First-principles data

When Na5Ca2N [P-3m1] is calculated with r2SCAN+rVV10, the shear modulus is 7 GPa and the elastic modulus is 18 GPa. When InSbSe [Pnma, #62] (wavelength: 980, thickness: 1000, diameter: 20, bias: 1, gap: HSE06, bands: hse06) is calculated with a photodiode's simulation (drift-diffusion, with HSE06's gap and carriers and r2SCAN+rVV10's spectrum), the QE (λ = 980 nm) is 0.00 % and the bandwidth-efficiency product is 0.00 GHz.